DFT results

Crystal, Symmetry, System, Method, Remark, Surface energy γ [J/m^2]
ordered In₀.₂₅Ga₀.₇₅As, Cm, "(010) slab, 6.1 Å thick layer", PBEsol, -, 0.59
TaAsP, C2/m, "(100) slab, 4.0 Å thick layer", r2SCAN, -, 1.14
fcc iridium, Fm3̄m, "(001) slab, 13.4 Å thick layer", WC, doubtful: it includes the strain energy of another functional's geometry, 3.32
Sc2O3, P-3m1, "(0001) surface, 16.7 Å film", RPBE, doubtful: it includes the strain energy of another functional's geometry, 0.24
ordered NbAs₀.₅P₀.₅, Imm2, "(010) slab, 6.8 Å thick layer", PBE, doubtful: it includes the strain energy of another functional's geometry, 2.42
Cu₂RhZr₃, Cmmm, "(100) slab, 4.5 Å thick layer", PBEsol, -, 1.71
TiHfN, Pmn2₁, "(100) slab, 6.3 Å thick layer", MACE-MPA-0 (machine-learned potential), -, 2.16
CsCl-type CoHf, -, "(110) slab, 11.2 Å thick layer", PET-OMat-S (machine-learned potential), -, 1.52
NiCoRu, P3m1, "(112̄0) slab, 6.5 Å thick layer", MACE-MPA-0 (machine-learned potential), -, 2.43
ZrCoH3, Cmcm, "(100) surface, 3.5 Å film", PBEsol, -, 1.80
GeSi2N4, P21/m, "(010) surface, 5.9 Å film", SevenNet-0 (machine-learned potential), -, 2.31
Al₃Cu₄, R3̄m, "(112̄0) slab, 6.7 Å thick layer", r2SCAN, doubtful: it includes the strain energy of another functional's geometry, 1.29
LuLaCO, R3m, "(112̄0) slab, 7.1 Å thick layer", revPBE+D3(BJ), doubtful: it includes the strain energy of another functional's geometry, 1.79
Si2CGe, R3m, "(11-20) surface, 5.3 Å film", PW91, doubtful: it includes the strain energy of another functional's geometry, 1.23
Sn₂Ge₂SeTe₃, Cm, "(010) slab, 8.6 Å thick layer", PBE, -, 0.19
ordered Hf₀.₅Zr₀.₅Ge, Pmmn, "(100) slab, 6.0 Å thick layer", PBE, -, 1.60